Simulation summary

CuNiCo [I4mm] / SCAN / net magnetization 0.81 Bohr magnetons per atom
WSeTe [P63mc] / MACE-MPA-0+D3(BJ) (machine-learned potential) (remark: without LO-TO splitting) / top zone-centre optical mode 265 1/cm
HfZr3S8 [P-4m2], at 1.5 GPa / PET-MAD-S 1.6 (machine-learned potential) / volume per atom 20.7 Å^3/atom
Al2Ga3P3As2 [R3m] / GFN1-xTB (tight binding) / B0 65 GPa
ZnSc2O4 [R3m] / MACE-MPA-0 (machine-learned potential) / volume per atom 12.6 Å^3/atom
V3As2Se3 [P-62m], +1.5% shear strain between [0001] and [1-100] / LDA (remark: not the ground state) / DOS within ~0.2 eV of EF 0.830 states/eV per atom / spin polarisation near the Fermi level 40.85 % / largest single-site spin moment (m_max) 1.183 μ_B
BrF3 [Cmc21], +3% uniaxial strain along [001] / r²SCAN+D3(BJ) / harmonic mean of the directional hole effective masses 1.874 m_0 / strain energy 0.904 meV/atom / axial stress under uniaxial loading (tensile positive) 0.750 GPa
AgCuNiSn [Pmm2], +3% uniaxial strain along [001] / vdW-DF-C09 / DOS within ~0.2 eV of EF 0.440 states/eV per atom